Calculated properties

DFT (LDA) gives the (1 0 0) surface plane of Ca2CdSbBi (Cmc21) (9.3 Å film) (remark: doubtful: it includes the strain energy of another functional's geometry) a surface energy of 0.88 J/m².